DFT results

We ran r2SCAN-L on NiIrSe4 [C2/m, No. 12] and found that its density of states within about 0.2 eV of the Fermi level is 0.400 states/eV per atom. We ran PBEsol+DMFT on Co2Cu2Al [I4/mmm] and found that its calculated band gap is 0.00 eV. We ran MACE-MPA-0 (machine-learned potential) on the (11-20) surface of Ti2CoAl [R3m] (5.7 Å film) and found that its surface energy is 1.52 J/m². When Te substituting for Zn (site 2 of 3) in 6H-ZnS [P63mc] (1 in 24) is calculated with SevenNet-0 (machine-learned potential), the substitution energy is 3.14 eV. When strontium substituting for titanium in B2 RuTi (1 in 16) is calculated with r2SCAN meta-GGA, the substitution energy is 5.05 eV. When Sb4AsPTeS3 [Cm, No. 8] is calculated with rev-vdW-DF2, the volume is 25.5 Å³ per atom. When a (010)-oriented Co2FeB surface [Pnma, No. 62] (16.3 Å film) is calculated with r2SCAN meta-GGA, the calculated band gap is 0.00 eV. We ran WC on a (010)-oriented Al2Cs2P2S surface [C2/m, No. 12] (7.9 Å film) (remark: doubtful: it includes the strain energy of another functional's geometry) and found that its surface energy is 0.44 J/m². When Ga5IrSc3 [P31m, No. 157] is calculated with DFT (PBEsol), the density of states within about 0.4 eV of the Fermi level is 0.373 states/eV per atom. We ran r2SCAN meta-GGA on a neutral titanium monovacancy in TiGe3O8 [P2/m, No. 10] (48-atom cell) (remark: doubtful: the moment doesn't fit the electron count, so bands are partly filled on this k-mesh) and found that its calculated widest gap near the Fermi level is 2.330 eV and its calculated gap between filled and empty levels is 0.000 eV. We ran DFT-LDA on GaIn3MgBa [P3m1, No. 156] and found that its density of states within about 0.4 eV of the Fermi level is 0.499 states/eV per atom. We ran DFT (PBEsol) on a (110)-oriented FeF2 surface [C2/m, No. 12] (3.7 Å film) (remark: not the ground state) and found that its ionization potential is 4.99 eV. When a (100)-oriented FeMnYGe2 surface [I-4m2, No. 119] (5.8 Å film) is calculated with r2SCAN+rVV10, the work function is 4.02 eV. When a (0001)-oriented Al2Ga2Rh3 surface [R-3m, No. 166] (13.5 Å film) is calculated with HISS+SOC, the calculated band gap is 0.00 eV. When a (001)-oriented PtTa surface [Pmma, No. 51] (10.0 Å film) is calculated with EAM (force field), the surface energy is 2.28 J/m². We ran N12-SX on Al2Si2O7 [P21/c, No. 14] and found that its mean electron mass is 0.47 electron masses.